Computed values

| formula | symmetry | case | functional | remark | result |
|---|---|---|---|---|---|
| SiHCl3* → SiHCl2* + Cl* on Co/Si-terminated CoSi(100) with 1.9 EtCp/nm² preadsorbed | - | 1.56 nm² cell | rev-vdW-DF2 | not checked against measurements; it may split as it lands | reaction energy (each species adsorbed separately) -1.22 eV |
| β-gallia | C2/m | Be_Ga–Sn_Ga center, charge 0, on the Ga site with 4 O at 1.84 to 1.87 Å and the Ga site with 6 O at 1.94 to 2.08 Å, atom: O with 1 Be at 1.91 Å, 1 Sn at 2.04 Å and 2 Ga at 2.09 to 2.10 Å, 1.9 Å from the defect | PBEsol ΔSCF on r²SCAN geometries | such values missed their lab check | core-level O 1s binding-energy shift (relative to the same site in the perfect crystal) -0.38 eV; core-level O 1s binding-energy shift (relative to the mean over O's sites in the perfect crystal) -0.27 eV |
| N at the Au Σ11 (113) symmetric tilt GB with [1-10] tilt axis (fcc) | - | one solute atom per 0.71 nm² | DFT (PBEsol) | the same calculation in r2SCAN missed its lab check | segregation energy from an interstitial site in bulk Au (negative if bound) (most stable site) -0.50 eV |
| bare Rh(111) | - | C atom (in C4CrO4; bonded to O and Cr, and to Rh of the surface; C-O 1.21 Å, C-Cr 1.90 Å, C-surface Rh 2.10 Å) of reacted Cr(CO)6 (split into C4CrO4 (on Rh) and 2 × CO (on Rh)), coverage 1.01 per nm² | r²SCAN ΔSCF on r²SCAN+rVV10 geometries | its lab check passed, but had no case like this; other products may be lower | core-level C 1s binding energy (from the Fermi level, calibrated to one measured line) 285.19 eV |
| alpha-Al2O3 | R-3c | Ni on Al's site, charge 0, spin 1/2, about C1 symmetry, nucleus: O with 3 Al at 1.84 to 1.96 Å and 1 Ni at 2.01 Å, 2.01 Å from the atom with the most spin | r²SCAN on HSE06 geometries | in a test radical the isotropic part was over 25% off the all-electron value | isotropic ¹⁷O hyperfine coupling a -47.1 MHz; axial ¹⁷O hyperfine coupling b (A∥ = a + 2b) -13.4 MHz |
| amorphous mixed oxide of indium, gallium and zinc in the atomic proportions 5:1:6 | - | O atom (bonded to 1 Ga and 3 Zn; 3.11 Å from the defect) at interstitial H (charge +1; as a hydroxyl; nearest metals Ga at 2.4 Å, In at 2.6 Å, Zn at 2.9 Å, In at 3.1 Å and In at 3.2 Å) | HSE06 on r²SCAN geometries | such values missed their lab check; a learned potential made the glass | quadrupole coupling C_Q of ¹⁷O 1.93 MHz |
| Ir(C2H4)2Cp adsorbed on Ir(211) precovered with 7.7 O per nm² | - | 1.82 nm² cell | rev-vdW-DF2 | - | net Bader charge on the adsorbate 0.72 e; work function change on adsorption -1.60 eV; highest harmonic wavenumber of the adsorbate 3159 cm-1 |
| InGaZnO4 quenched into the amorphous state at 270 K ps⁻¹ | - | In atom (neighbours O at 2.10, 2.14, 2.19 and 2.40 Å; nearest metal Ga at 2.94 Å; 3.43 Å from the defect) with the most spin in its sphere at an O vacancy holding one H (charge 0; as H on metal; the missing O was bonded to 2 In and 1 Zn; nearest metals In at 2.0 Å, Zn at 2.1 Å, In at 2.6 Å, Ga at 3.2 Å and Ga at 3.3 Å) | r2SCAN meta-GGA | not checked against measurements; a learned potential made the glass; it may ionize in a larger cell; this method's Ga and In couplings were 30 to 70% too small in two measured radicals; the isotropic part lacks core polarization; this form is never the stable one in HSE06 | isotropic ¹¹⁵In hyperfine coupling 6210 MHz; principal ¹¹⁵In hyperfine value (smallest in size) 6143 MHz; principal ¹¹⁵In hyperfine value (middle in size) 6146 MHz; principal ¹¹⁵In hyperfine value (largest in size) 6341 MHz |
| hydroxylated monoclinic HfO2(001), with 7.6 bridging OH per nm² | - | reaction O-H* + O-SiH(NMe2)2* → (O)2SiH(NMe2)* + HNMe2 (later ligand exchange; following O-H* + SiH(NMe2)3 → O-SiH(NMe2)2* + HNMe2; the grafted Si is bonded to one O of the surface), 1.06 nm² cell | transition-state theory on HSE06-D3(BJ)//r²SCAN+rVV10 | r2SCAN+rVV10 missed its lab check on barriers; a higher saddle may lie on the way; a lower path may exist; the products lie above the transition state | log10 of the rate constant of crossing the barrier in s⁻¹ (100 °C) 2.4; log10 of the rate constant of crossing the barrier in s⁻¹ (200 °C) 4.5; log10 of the rate constant of crossing the barrier in s⁻¹ (300 °C) 5.9; log10 of the rate constant of crossing the barrier in s⁻¹ (400 °C) 6.9 |
| the reaction N2O* → N2* + O* on Ru(0001) precovered with 1.3 dmpd per nm² | - | 1.59 nm² cell, dmpd: 2,4-dimethylpentadienyl | harmonic transition-state theory on rev-vdW-DF2 | this method missed its lab check on clean surfaces' barriers | log10 of the forward rate constant in s⁻¹ (200 °C) 11.9; log10 of the forward rate constant in s⁻¹ (300 °C) 12.2; log10 of the forward rate constant in s⁻¹ (400 °C) 12.4; log10 of the backward rate constant in s⁻¹ (300 °C, per site at unit coverages) -10.7; log10 of the reaction probability per collision from the gas (300 °C, if the layer doesn't block it) 0.0 |
| WNi4 | I4/m | (111) top surface, current in that plane and perpendicular to [10-1], single crystal with fully diffuse surfaces | r²SCAN + a Boltzmann size-effect model | not checked against measurements; its bulk resistivity comes from a calculation that missed its lab check | square-wire resistivity at 295 K (5 nm wide) 59.5 μΩ cm; square-wire resistivity at 295 K (10 nm wide) 44.5 μΩ cm; square-wire resistivity at 295 K (20 nm wide) 37.1 μΩ cm |
| 4H-carborundum | - | C_Si–Si_C center, 4H polytype, charge +1, spin 1/2, on the hexagonal site of C and the quasi-cubic site of Si, about Cs symmetry, nucleus: C with 4 Si at 1.85 to 1.90 Å, 3.2 Å from the atom with the most spin, mean of 2 alike | r²SCAN on HSE06 geometries | - | net spin on the atom (in its Voronoi cell) 0.026 electrons |
| gaseous SnCl3(OEt) | - | name: trichloro(ethoxo)tin | G0W0@ωB97X-D3(BJ)//ωB97X-D3(BJ) | - | binding energy of occupied level 1 (counted from the highest, with levels of like energy grouped) 11.1 eV |
| α-cristobalite SiO2(101) with 4.9 Si–H groups/nm² | - | one impact of a neutral 25 eV Ar atom, incident along the normal, aimed at a point 0.1 Å from the highest Si atom, on a line that passes 0.68 Å from H 1.3 Å above the top and 0.10 Å from Si at the top, slab at 0 K | r²SCAN molecular dynamics | one trajectory, not a mean | greatest depth of the Ar (below the host's highest atom, negative above it) -1.01 Å; closest approach of the projectile to any H atom 1.78 Å; closest approach of the projectile to any O atom 1.92 Å; closest approach of the projectile to any Si atom 1.56 Å |
| adsorbate-free cubic-phase TaN(100) with structural distortion | - | surface Ta atom (bonded to H and 5 N; 0.6 Å below the adsorbate-free surface's top heavy atom; one of 3 alike) beside intact adsorbed trisilylamine, coverage 0.65 per nm² | RPBE ΔSCF on r²SCAN+rVV10 geometries | its lab check passed, but had no case like this; the thin slab distorts; the surface is metastable, as it has a lower form; the slab is probably too thin, so it may be 0.4 eV off; at best metastable, as a reacted form is lower; a bond of the surface opens | core-level Ta 4f7/2 binding-energy shift (relative to the substrate's own line) -0.35 eV |
| aqueous SiH(OH)-SiH2 in the ring SiH(OH)(SiH2)5 | - | before any attack on the bond shown by the dash | ωB97M-V/SMD//B3LYP-D4 | - | Si-Si Wiberg bond order (bond to the leaving group) 0.97; intrinsic atomic orbital charge on the central Si 0.71 e; intrinsic atomic orbital charge on the leaving Si 0.19 e; HOMO energy -9.271 eV; LUMO energy (may be a diffuse state) 0.668 eV |
| amorphous In-Ga mixed oxide with a molar In-to-Ga ratio of 1:1 | - | O atom (bonded to 3 In and 1 Ga; 2.88 Å from the defect) at an O vacancy with one H 3.2 Å away (charge -1; as H on metal; the missing O was bonded to 3 In and 1 Ga; the metals nearest to the vacant site are Ga at 1.7 Å, In at 1.8 Å, In at 2.5 Å, Ga at 3.6 Å and Ga at 3.7 Å) | r2SCAN meta-GGA | not checked against measurements; a learned potential made the glass; metals trap two of the electrons, and in HSE06 such forms are almost never as stable as charge +1; without the cell's charged background, about 0.2 eV higher per unit of positive charge; with the core hole its sign may differ | initial-state O 1s binding-energy shift (relative to its element's mean in the defect-free film) -0.32 eV; initial-state O 1s binding-energy shift (relative to the same atom without the defect) -0.13 eV |
| amorphous mixed oxide of indium, gallium and zinc in the atomic proportions 10:1:1 | - | O atom (neighbours In at 2.09 Å (which has 5 O), In at 2.13 Å (5 O), In at 2.22 Å (6 O), In at 2.60 Å (6 O)), defect-free, quenched sample 6, 1 eV broadening, energy scale calibrated to ZnO's measured peak | LAK with a full core hole on r²SCAN geometries | such values missed their lab check; a learned potential made the glass | onset of the O K-edge absorption (where the cross-section reaches 0.25 Mb) 531.05 eV; centroid of the O K-edge absorption (over 528 to 548 eV) 537.96 eV; peak energy of the O K-edge absorption (1st of 3 peaks) 532.2 eV; peak energy of the O K-edge absorption (2nd of 3 peaks) 534.9 eV; peak energy of the O K-edge absorption (3rd of 3 peaks) 538.3 eV |
| wurtzite gallium mononitride | - | Ca_Ga center, charge +1, spin 1, about Cs symmetry, nucleus: N with 4 Ga at 1.93 to 1.96 Å, 2.91 Å from the atom with the most spin, mean of 2 alike | DD-PBE0 on HSE06 geometries | - | isotropic ¹⁴N hyperfine coupling a 1.56 MHz; axial ¹⁴N hyperfine coupling b (A∥ = a + 2b) 2.01 MHz; quadrupole coupling eQVzz/h of ¹⁴N 0.40 MHz; net spin on the atom (in its Voronoi cell) 0.072 electrons |
| zinc-blende indium monophosphide | - | Si_P center, charge 0, spin 1/2, about Cs symmetry, nucleus: P with 4 In at 2.56 to 2.59 Å, 4.14 Å from the atom with the most spin, mean of 2 alike | HSE06 hybrid DFT | sensitive to the k-mesh; the isotropic part lacks core polarization | principal ³¹P hyperfine value (smallest in size) 2.22 MHz; principal ³¹P hyperfine value (middle in size) 2.86 MHz; principal ³¹P hyperfine value (largest in size) 68.4 MHz |
| zircon (ZrSiO4) | - | La_Zr–Vac_O center, charge 0, spin 1/2, about Cs symmetry, nucleus: O with 1 Si at 1.63 Å and 2 Zr at 2.13 to 2.34 Å, 3.3 Å from the atom with the most spin, mean of 2 alike | r²SCAN on HSE06 geometries | this charge is never the stable one; in a test radical the isotropic part was over 25% off the all-electron value | isotropic ¹⁷O hyperfine coupling a -5.06 MHz; axial ¹⁷O hyperfine coupling b (A∥ = a + 2b) -2.02 MHz |
| Si(001)-2×1 with H termination | - | reaction CH3(g) + H* → CH4(g) (abstraction by a radical) at a surface Ge atom next to Si, 2.36 nm² cell | HSE06-D3(BJ)//r²SCAN+rVV10 with a ωB97M-V cluster correction | r2SCAN+rVV10 missed its lab check on barriers | activation barrier (from the adsorbed state) 0.11 eV; transition-state energy (relative to the separated reactants) -0.04 eV; reverse barrier (from the adsorbed products) 1.69 eV; overall barrier (largest rise from any state to a later one, desorption included) 0.15 eV |
| interstitial hydrogen near the interface between HfO2 and Si(001) | - | 0.2 Å into the Si from interface 1, the upper (001) face of Si against HfO2, bonded to 1 O at charge +1, bonded to 2 Hf at charge -1 | r2SCAN meta-GGA | one site in one model; shallow levels aren't counted; its depth differs with its charge | stable charge across the gap of Si 1 e |
| Si(100)-(2×1), with one H on each dimer atom | - | N atom (in C4H12N2Sb; bonded to 2 C and Sb; one of 2 alike) of the adsorbed product of the step Si-H* + Sb(NMe2)3 → Si-Sb(NMe2)2* + HNMe2, coverage 0.85 per nm² | r²SCAN+rVV10 | the product may have lower forms | bond length N-C 1.45 Å; bond length N-Sb 2.05 Å; height above the adsorbate-free surface's top heavy atom 2.8 Å |